DFT results

SiGe3C6 (No. 8); optB86b-vdW (remark: doubtful: it includes the strain energy of another functional's geometry); ΔH_mix relative to Si2C3 (Cm) and Ge2C3 (Cm): 7.295 meV per atom